[PBEsol] PbSrH₂O₂ClBr (space group P3m1), 1/1 superlattice: transverse speed of sound in a polycrystal = 1.681 km/s, elastic Debye temperature = 211.2 K
[PET-OMat-S (machine-learned potential)] BAl₂PSb₂ (space group Imm2): transverse speed of sound in a polycrystal = 2.978 km/s, elastic Debye temperature = 348.2 K
[HSE06] tetragonal GeO₂: transverse speed of sound in a polycrystal = 4.925 km/s, elastic Debye temperature = 775.0 K; vs observed: transverse speed of sound = 4.902 km/s (rutile, 293 K, Hill average of single-crystal elastic constants, ultrasonic pulse), Debye temperature = 870 K (tetragonal)
[PET-OMAD-S (machine-learned potential)] In2GaAlSb2As2 (space group Cm), 2 + 2 superlattice: transverse speed of sound in a polycrystal = 2.180 km/s, elastic Debye temperature = 237.4 K
[PBEsol] TaMoCoRh (space group Pmmm): transverse speed of sound in a polycrystal = 2.801 km/s, elastic Debye temperature = 388.3 K
[PBEsol] Lu2TaNbO8 (space group C2), 1 + 1 superlattice: transverse speed of sound in a polycrystal = 2.879 km/s, elastic Debye temperature = 422.3 K
[PBEsol+D3] MgZnC (space group F-43m), 1 + 1 superlattice: transverse speed of sound in a polycrystal = 4.401 km/s, elastic Debye temperature = 634.9 K
[PBEsol] Rh2PtTi2Al2 (space group R3m), 1 + 1 superlattice: transverse speed of sound in a polycrystal = 3.274 km/s, elastic Debye temperature = 437.7 K